Simulation summary

crystal	space group	case	method	remark	result
α-quartz silicon(IV) oxide	P3221, no. 154	carbon substitutional on oxygen neighboring potassium at an interstitial site	HSE06	C_O–K_i(+3) may not be converged; the host may rearrange around C_O–K_i(+3)	pair binding energy (> 0 is attractive) for p-type limit, EF = Ev -1.11 eV
HfO2	Pca21	Al on Hf's site next to Y on Hf's site	PBE0	the host may rearrange around Al_Hf–Y_Hf(+2); the host may rearrange around Al_Hf–Y_Hf(+1)	(+1/+2) charge transition level above the VBM 0.86 eV
PbZr3O8	I-42m, no. 121	(1 1 4) face, top layer a half-occupied layer of O, then 2 O (out of 3 O) and PbZr, from the bulk band edges	HSE06	-	ionization potential (IP) 8.52 eV
LuCu2O4	I41/a, no. 88	(2 1 1) face, top layer O, then Cu, from the bulk band edges	r2SCAN	-	CBM depth below vacuum 5.21 eV
Y6RuI10	P-1	(011) surface, ending in I over I, I, Y, Y and Y, from the bulk band edges	r2SCAN+rVV10	-	ionization potential (IP) 4.12 eV
V3B4	Immm, no. 71	(1 1 2) face, top layer B, then VB	r2SCAN	-	isotropic part of the surface stress tensor (positive for tension) 3.6 N/m
bismuth sesquioxide (Bi2O3)	P21/c, no. 14	tin substitutional on bismuth, crystallographic site 4e, x/a = 0.21, y/b = 0.59, z/c = 0.07	r2SCAN with HSE06 band edges	-	(-1/+1) charge transition level above the VBM 1.59 eV; (-1/+1) charge transition level below the CBM 1.74 eV
Zn2Sn2AsP3	C2, no. 5	carbon substitutional on arsenic	r2SCAN with HSE06 band edges	-	acceptor ionization energy (-1/0) 0.02 eV; (-1/0) charge transition level below the CBM 1.37 eV
BaGeSi3O9	P-6c2	La on Ba's site	r2SCAN with HSE06 band edges	further charges may be stable	E_ZPL (hole capture, initial charge -1) 4.87 eV; lattice reorganization energy λ (h⁺ capture, initial q = -1) 2.21 eV; average phonon energy for hole capture in charge state -1 53 meV; classical barrier height Eb for nonradiative h⁺ capture at q = -1 0.80 eV; vertical emission energy for radiative hole capture by the -1 state 2.66 eV; PL band width W(300 K) for hole capture by the -1 state 0.92 eV
AgScS2	P-3m1	(10-12) surface, ending in S over AgSc, from the bulk band edges	HSE06	-	ionization potential (IP) 6.09 eV
bismuth tungsten oxide (Bi2WO6)	Aea2, no. 41	(1 0 0) face, top layer a half-occupied layer of O, then O, Bi, W, Bi, O and 4 O	r2SCAN	-	isotropic part of the surface stress tensor (positive for tension) 0.3 N/m
rock-salt barium monosulfide	-	sulfur self-interstitial	r2SCAN+rVV10 with HSE06 band edges	further charges may be stable	(0/+2) charge transition level above the VBM 0.51 eV; (0/+2) charge transition level below the CBM 2.61 eV; (-2/0) charge transition level above the VBM 2.79 eV; (-2/0) charge transition level below the CBM 0.33 eV
Ir0.5Pd0.5Si	Pnma, no. 62	disordered solid solution	r2SCAN	-	ΔE_mix -51.1 meV per atom; regular-solution interaction parameter -0.409 eV per shared site; mass per unit volume 10.18 g cm⁻³; relative volume deviation from Vegard's law 0.2 %
Dy2O3	Ia-3	Al on Dy's site, site 8a at 0 0 0	HSE06	further charges may be stable; 4f levels left out	(-2/0) charge transition level above the VBM 5.40 eV; (-2/0) charge transition level below the CBM 0.08 eV
Ag2Al2Te3S	C2, no. 5	(1 1 -1) face, top layer AgAlTe, then S and, on the other side, top layer Ag, then Te	r2SCAN+rVV10	-	average surface formation energy 0.46 J m⁻²; directionally averaged mean tensile surface stress f 0.6 N/m
monoclinic zirconium(IV) oxide	P21/c, no. 14	aluminum substitutional on zirconium neighboring a gallium substitutional on zirconium	HSE06	the host may rearrange around Al_Zr–Ga_Zr(+1)	(0/+1) charge transition level above the VBM 0.53 eV; donor ionization energy (0/+1) 4.68 eV